Compound; Symmetry; Case; Method; Volume [Å³ per atom]
Sn3Si6C; Imm2; +1% biaxial strain in the (001) plane; HSE06; 21.9
GaMnGe; P4/nmm; uniaxial strain ∥ [100]: -2.4%; vdW-DF; 16.5
ordered K0.5Rb0.5HF2; I422; -; mBEEF; 14.8
rubidium hexafluororuthenate(V); R-3m; -; HSE06; 17.4